{"compound": "clean α-Al2O3(0001)", "system": "etch step (*F)2(*O)3AlF → the surface without it + AlF3(g) (AlF3 leaving; once the site has reacted with 3 HF), 1.37 nm² cell", "method": "ωB97M-V//r2SCAN+rVV10", "remark": "not checked against measurements; it's only for a move to another site; other bonds change too; the saddle may be that of another motion", "activation energy of the reverse reaction, measured from the adsorbed products [eV]": 2.55, "overall activation barrier including product desorption (maximum energy increase from any state to a subsequent one) [eV]": 5.97}
{"compound": "rutile SnO2", "system": "interstitial Mn (Mn_i) diffusion, path: the lowest for long-range travel along one line, charge +3", "method": "GGA-PBEsol", "remark": "the supercell may bias an open shell's anisotropy; not checked against measurements", "slope of migration energy vs. tensile biaxial strain in the (001) plane [meV/%]": -42, "slope of the hopping barrier versus tensile strain for uniaxial loading along [100] [meV/%]": -8}